First-principles data

1. RbMg₄Sb₃ (R3̄m, rhombohedral), neutral Rbᵢ, 32-atom supercell, elemental reference states: MACE-MPA-0+D3(BJ) (machine-learned potential) formation enthalpy 1.4 eV
2. Ta3W2Mo4 (P-3m1), neutral W vacancy, 36-atom cell, from the pure elements: DFT (PBEsol) formation enthalpy 4.8 eV
3. In₄GaAs₄Sb (Cm, monoclinic), neutral V_{As} (site 1 of 4), 30-atom supercell, elemental reference states: r2SCAN meta-GGA (remark: doubtful) formation enthalpy 2.8 eV
4. ZrAg₃S₄ (P4̄3m, cubic), neutral V_{Ag}, 32-atom supercell, elemental reference states: r2SCAN meta-GGA formation enthalpy 1.5 eV
5. Zr₃Ta₂Ti₃Si₈ (Pm, monoclinic), neutral V_{Zr} (site 2 of 3), 32-atom supercell, elemental reference states: r2SCAN meta-GGA formation enthalpy 3.3 eV
6. Cd4ZnS4Te (Imm2), neutral S vacancy (site 3 of 4), 30-atom cell, from the pure elements: DFT-LDA (remark: doubtful: it includes the strain energy of another functional's geometry) formation enthalpy 4.2 eV
7. TaMoSe₃Te (Pmm2, orthorhombic), neutral V_{Mo} (next to 4 Se and 2 Te), 24-atom supercell, elemental reference states: OFR2 (remark: doubtful: it includes the strain energy of another functional's geometry) formation enthalpy 2.7 eV
8. HfVS₄ (P3̄m1, trigonal), neutral Hf_{V}, 36-atom supercell, elemental reference states: HSE06+D3(BJ) (remark: doubtful: it includes the strain energy of another functional's geometry) formation enthalpy -2.7 eV